First-principles data

Formula & Symmetry & System & Method & Remark & Result \\
\hline
Re₂Pt₂Se₅Te₃ & P3m1 & - & DFT (LDA) & - & D(E) averaged from about 0.4 eV below to about 0.4 eV above E_F 0.670 states/eV per atom \\
Re₃VTe₈ & R-3m & on the lattice of VMn3Te8 & rev-vdW-DF2 & - & D(E) averaged from about 0.4 eV below to about 0.4 eV above E_F 0.958 states/eV per atom; spin polarization ratio near the Fermi energy 27.58 %; maximum local spin moment 0.966 μ_B \\
IrLaSi & P2₁3 & at 1 GPa & DFT-PBEsol & - & D(E) averaged from about 0.4 eV below to about 0.4 eV above E_F 0.402 states/eV per atom \\
AgGe₂Te₃ & C2/c & +1% biaxial strain in the (010) plane & DFT-PBEsol & - & D(E) averaged from about 0.4 eV below to about 0.4 eV above E_F 0.433 states/eV per atom; strain energy per atom 1.419 meV/atom; mean biaxial stress (tension positive) 0.993 GPa \\
CoFe₅MnGe & P2/m & P2/m order with 32% unlike pairs & DFT (r2SCAN) & - & D(E) averaged from about 0.4 eV below to about 0.4 eV above E_F 0.457 states/eV per atom; spin polarization ratio near the Fermi energy -14.06 %; maximum local spin moment 3.131 μ_B; energy relative to the Pm ordering -25.21 meV/atom \\
NbSi & Cmmm & - & DFT (LDA) & - & D(E) averaged from about 0.4 eV below to about 0.4 eV above E_F 0.533 states/eV per atom \\
ZrMo2SnS8 & P2/m & at 4 GPa & vdW-DF-cx & - & D(E) averaged from about 0.4 eV below to about 0.4 eV above E_F 0.339 states/eV per atom \\
4Hb-TaS₂ & P6₃/mmc & +1.5% biaxial strain in the (0001) plane, other dimensions held & LDA+SOC & - & D(E) averaged from about 0.4 eV below to about 0.4 eV above E_F 0.557 states/eV per atom \\
WMoTa₂Si₂C₆ & Cm & - & r²SCAN+D3(BJ)-ATM & - & D(E) averaged from about 0.4 eV below to about 0.4 eV above E_F 0.375 states/eV per atom \\
MoWCoNi2Si4 & C2 & C2 order with 0% unlike pairs & DFT-PBEsol & - & D(E) averaged from about 0.4 eV below to about 0.4 eV above E_F 0.526 states/eV per atom; energy relative to the Cm ordering -0.364 meV/atom \\
Rh₄Y₃CeP₄ & C2 & - & DFT-PBEsol & doubtful: the average over energy may be far from the value at the Fermi level itself, and can even change the other way & D(E) averaged from about 0.4 eV below to about 0.4 eV above E_F 0.925 states/eV per atom \\
WMoV₉ & Cm & at 1.5 GPa & DFT (r2SCAN) & - & D(E) averaged from about 0.4 eV below to about 0.4 eV above E_F 1.311 states/eV per atom \\